| Formula | Space group | Case | Method | Result |
|---|---|---|---|---|
| RbMgI3 | Pnma, orthorhombic | - | r2SCAN+rVV10 | centroid of the Rb-projected phonon DOS 67 1/cm; centroid of the Mg-projected phonon DOS 185 1/cm; centroid of the I-projected phonon DOS 72 1/cm |
| monoclinic ZrO2 | - | temp. 300 K | r2SCAN | frequency ω at which the normalized cumulative κL reaches 50% 99 1/cm; frequency ω at which the normalized cumulative κL reaches 90% 282 1/cm |
| Sr2GeF8 | C2/m, monoclinic | conduction-band electrons | HSE06+SOC | thermopower at 600 K for a doping level of 1e+18 cm⁻³ -529 uV/K; thermopower at 600 K for a doping level of 1e+19 cm⁻³ -333 uV/K; thermopower at 600 K for a doping level of 1e+20 cm⁻³ -152 uV/K; thermopower at 600 K for a doping level of 1e+21 cm⁻³ -42 uV/K |
| PbZrO3 | Amm2, orthorhombic | Zr 3d5/2 core level | HSE06 | electron binding energy with the valence band edge Ev taken as zero 178.16 eV |
| Ba2NiTe4O10Cl2 | P-1, triclinic | - | r2SCAN+U and HSE06 | static dielectric constant 15.9 |
| Zn4P6N12Se | I-43m | - | r2SCAN | highest lattice vibrational frequency 1160 1/cm; ωLO,max at Γ 1147 1/cm; phonon band center 544 1/cm; θD (from mean phonon frequency) 1044 K; widest phononic band gap 40 1/cm; ZPE 101.2 meV atom⁻¹ |
| ThSi2-type BaGe2 | I4_1/amd, tetragonal | - | r2SCAN | temperature coefficient of resistance (TCR) at room temperature 0.35 % per K; electrical resistivity at 77 K 23 μΩ cm; 8 nm wire resistivity at room temperature along the best of three axes 120 μΩ cm; current-weighted electron mean free path at room temperature 3.1 nm; τ_Drude (300 K) 5.9 fs; carrier thermal conductivity at room temperature according to the Wiedemann–Franz law 6.6 W/(m·K) |
| V2OF5 | P1, triclinic | - | r2SCAN+U | highest lattice vibrational frequency 851 1/cm; ωLO,max at Γ 848 1/cm; phonon band center 324 1/cm; θD (from mean phonon frequency) 622 K; widest phononic band gap 159 1/cm; ZPE 60.3 meV atom⁻¹ |